{"formula": "Li2AgSn", "sg": "F-43m", "case": "(110) surface, 9.3 Å film", "xc": "r2SCAN+rVV10", "remark": "doubtful: it includes the strain energy of another functional's geometry", "surface energy [J m-2]": 0.89}
{"formula": "NiAl", "sg": "R-3m", "case": "(11-20) surface, 6.8 Å film", "xc": "DFT-LDA", "surface energy [J m-2]": 2.11}
{"formula": "(010)-oriented Au3Ag surface", "sg": "C2/m, No. 12", "case": "7.2 Å film", "xc": "PW91", "remark": "doubtful: it includes the strain energy of another functional's geometry", "surface energy [J m-2]": 1.18}
{"formula": "InAlP2", "sg": "P3m1", "case": "(11-20) surface, 4.0 Å film", "xc": "GGA-PBE", "remark": "doubtful: it includes the strain energy of another functional's geometry", "surface energy [J m-2]": 0.52}
{"formula": "(110)-oriented B1 PbSe surface", "case": "8.8 Å film", "xc": "WC", "remark": "doubtful: it includes the strain energy of another functional's geometry", "surface energy [J m-2]": 0.35}
{"formula": "(010)-oriented InGa2P2As surface", "sg": "Cm, No. 8", "case": "4.0 Å film", "xc": "r2SCAN meta-GGA", "surface energy [J m-2]": 0.60}
{"formula": "CeCo2Si2", "sg": "I4/mmm", "case": "(100) surface, 3.9 Å film", "xc": "GGA-PBEsol", "surface energy [J m-2]": 1.94}
{"formula": "(010)-oriented NbMo surface", "sg": "Cmmm, No. 65", "case": "6.9 Å film", "xc": "r2SCAN meta-GGA", "surface energy [J m-2]": 2.72}
{"formula": "(11-20)-oriented Pb3C2Ge surface", "sg": "P3m1, No. 156", "case": "7.8 Å film", "xc": "PET-MAD-S 1.6 (machine-learned potential)", "surface energy [J m-2]": 0.67}
{"formula": "(0001)-oriented alpha-quartz SiO2 surface", "case": "9.1 Å film", "lab value": "SiO2 (quartz, P3121): mean surface energy 0.78 J/m² (powder)", "xc": "SevenNet-l3i5+D3(BJ) (machine-learned potential)", "surface energy [J m-2]": 2.41}
{"formula": "(100)-oriented D0a MoNi3 surface", "case": "4.2 Å film", "xc": "GGA-PBEsol", "surface energy [J m-2]": 2.50}
{"formula": "RbZnBr3", "sg": "P63/mmc", "case": "(10-10) surface, 19.1 Å film", "xc": "GGA-PBEsol", "surface energy [J m-2]": 0.09}
{"formula": "W2MoSi6", "sg": "C2/m", "case": "(100) surface, 3.9 Å film", "xc": "RPBE", "remark": "doubtful: it includes the strain energy of another functional's geometry", "surface energy [J m-2]": 2.13}
{"formula": "(11-20)-oriented RuWN2 surface", "sg": "P3m1, No. 156", "case": "8.5 Å film", "xc": "DFT-LDA", "surface energy [J m-2]": 1.73}
{"formula": "(11-20)-oriented InGaAs2 surface", "sg": "P3m1, No. 156", "case": "10.3 Å film", "xc": "BLYP", "remark": "doubtful: it includes the strain energy of another functional's geometry", "surface energy [J m-2]": 0.27}
{"formula": "(010)-oriented Nb2Se3 surface", "sg": "P2_1/m, No. 11", "case": "6.9 Å film", "xc": "GGA-PBE", "surface energy [J m-2]": 0.73}
{"formula": "half-Heusler TiPtGe", "sg": "F-43m", "case": "(110) surface, 4.2 Å film", "xc": "DFT-LDA", "surface energy [J m-2]": 2.13}
{"formula": "(110)-oriented MnFe surface", "sg": "P4/mmm, No. 123", "case": "6.9 Å film", "xc": "MEAM (force field)", "surface energy [J m-2]": 1.93}
{"formula": "(100)-oriented marcasite-type CuSe2 surface", "case": "10.1 Å film", "xc": "GGA-PBE", "surface energy [J m-2]": 0.37}
{"formula": "(001)-oriented face-centered cubic Zr surface", "case": "8.9 Å film", "lab value": "Zr (α (hcp), P63/mmc): mean surface energy 1.9 J/m²", "xc": "r2SCAN meta-GGA", "surface energy [J m-2]": 1.51}
{"formula": "(001)-oriented pyrite PtP2 surface", "case": "8.6 Å film", "xc": "GGA-PBEsol", "surface energy [J m-2]": 1.68}
{"formula": "(101)-oriented FeCu4Al5 surface", "sg": "P4/mmm, No. 123", "case": "5.7 Å film", "xc": "r2SCAN meta-GGA", "remark": "doubtful: it includes the strain energy of another functional's geometry", "surface energy [J m-2]": 1.89}
{"formula": "(111)-oriented Ag surface", "case": "7.2 Å film", "lab value": "Ag (Fm-3m): mean surface energy 1.12 J/m² (at the melting point)", "xc": "EAM (force field)", "surface energy [J m-2]": 0.90}
{"formula": "(001)-oriented FeSi-type RuGe surface", "case": "9.6 Å film", "xc": "DFT-LDA", "surface energy [J m-2]": 2.02}